Calculated properties

Cu₂ZnGaTe₄ (I-42m, no. 121), Mn_Cu center, 1/8 substitution
functional: SevenNet-0 (machine-learned potential)
ΔE_sub: -0.15 eV

D022 NbAl₃ (I4/mmm, no. 139), Bi_Nb center, 1/9 substitution
functional: r2SCAN
ΔE_sub: 6.19 eV

Zr₅Pb₃As (P6₃/mcm, no. 193), Sb_As center, 1/4 substitution
functional: r2SCAN+SOC
remark: doubtful: it includes the strain energy of another functional's geometry
ΔE_sub: 1.58 eV

Au₇Al₅ (C2/m, no. 12), Ag_Au center (next to 4 Al and 9 Au), 1/21 substitution
functional: MS-B86bl
remark: doubtful: it includes the strain energy of another functional's geometry
ΔE_sub: 0.17 eV

Zr₅Pb₃Sb (P6₃/mcm, no. 193), In_Pb center, 1/12 substitution
functional: PET-OMat-S (machine-learned potential)
ΔE_sub: 0.01 eV

tetragonal zircon BiVO4 (I41/amd), Ag substituting for V, 1 in 6
functional: WC
remark: doubtful: it includes the strain energy of another functional's geometry
ΔE_sub: 12.38 eV

Ca₄PdAg (P4/mcc, no. 124), Zn_Pd center, 1/4 substitution
functional: r2SCAN+rVV10
ΔE_sub: 1.05 eV

Zr₃NbO (R-3m, no. 166), N_O center, 1/7 substitution
functional: r2SCAN
ΔE_sub: 1.64 eV

ZnGaAlSe₃Te (P1, no. 1), As_Te center, 1/5 substitution
functional: PBEsol
ΔE_sub: 1.17 eV

Ni₃AuInBi (P3m1, no. 156), Pb_In center, 1/6 substitution
functional: r2SCAN+rVV10
ΔE_sub: 0.99 eV

L12 NbRu₃ (Pm-3m, no. 221), Ag_Nb center, 1/8 substitution
functional: r2SCAN-L
remark: doubtful: it includes the strain energy of another functional's geometry
ΔE_sub: 3.10 eV

MgPd₁₄Sb (P4/mmm, no. 123), In_Pd center (site 1 of 5), 1/28 substitution
functional: PET-MAD-S 1.6 (machine-learned potential)
ΔE_sub: -1.90 eV

Mg₃Cu₈Zn (Cm, no. 8), Li_Cu center (site 3 of 4), 1/24 substitution
functional: HSE06
remark: doubtful: it includes the strain energy of another functional's geometry
ΔE_sub: 0.15 eV

CuAl2-type Ta2Ni (I4/mcm), Fe substituting for Ni, 1 in 8
functional: PET-OMat-S (machine-learned potential)
ΔE_sub: 0.27 eV

Cd₄AsSe₂I (I-42m, no. 121), Te_Se center, 1/8 substitution
functional: r2SCAN+D3(BJ)-ATM
ΔE_sub: 0.40 eV

MgBeCd2Te4 (P1), P substituting for Te (site 1 of 4), 1 in 16
functional: mBEEF
remark: doubtful: it includes the strain energy of another functional's geometry
ΔE_sub: 1.73 eV